First-principles data

- GeSe2 (I-42d): r²SCAN average electron effective mass 0.93 m_0
- SrGa4Se7 (Pc), carriers: electrons: HSE06 with spin-orbit coupling where it matters, over all directions average electron effective mass 0.20 m_0
- barium hexaselenodiphosphate(IV) (P2_1/c): HSE06 with spin-orbit coupling where it matters average electron effective mass 1.07 m_0
- ThZnAsN (R-3m): HSE06 with spin-orbit coupling where it matters, over all directions average electron effective mass 0.44 m_0
- Sn5O6 (P2_1/c): r2SCAN+rVV10, without spin-orbit coupling, over all directions average electron effective mass 0.61 m_0
- LaY3S6 (P2_1/m): r2SCAN+rVV10, without spin-orbit coupling, over all directions average electron effective mass 0.74 m_0
- CsTlSiSe3 (C2/m): r2SCAN+rVV10, without spin-orbit coupling, over all directions average electron effective mass 0.98 m_0
- AlS (R-3m): r²SCAN average electron effective mass 0.45 m_0
- Li2SnGeS4 (I-42m): r2SCAN, without spin-orbit coupling, over all directions average electron effective mass 0.39 m_0
- CdZn3O4 (P3m1): r²SCAN average electron effective mass 0.17 m_0
- wurtz-stannite Ag2CdGeS4: r2SCAN+rVV10, without spin-orbit coupling, over all directions average electron effective mass 0.18 m_0
- rutile tin(IV) oxide: r2SCAN+rVV10, without spin-orbit coupling, over all directions average electron effective mass 0.22 m_0 [measured: electron mass 0.3 m_e (density-of-states)]
- SbF3 (Ama2): HSE06 with spin-orbit coupling where it matters, over all directions average electron effective mass 1.56 m_0
- MgIn2Se2S2 (R-3m): r2SCAN+rVV10, without spin-orbit coupling, over all directions average electron effective mass 0.18 m_0
- OsAs12O20 (I23): r2SCAN, without spin-orbit coupling, over all directions average electron effective mass 3.13 m_0
- silver hexachlororhenate(IV) (R-3): HSE06 with spin-orbit coupling where it matters (remark: without spin-orbit coupling) average electron effective mass 2.74 m_0
- tetragonal yttrium(III) phosphate: r²SCAN average electron effective mass 1.87 m_0
- CaGe4O9 (C2): r2SCAN, without spin-orbit coupling, over all directions average electron effective mass 0.37 m_0
- MgAl2Te2S2 (R-3m): r2SCAN+rVV10, without spin-orbit coupling, over all directions average electron effective mass 0.37 m_0
- silver gallium ditelluride (I-42d): HSE06 with spin-orbit coupling where it matters, over all directions average electron effective mass 0.10 m_0
- Mg2SnS4 (Pnma): HSE06 with spin-orbit coupling where it matters, over all directions average electron effective mass 0.47 m_0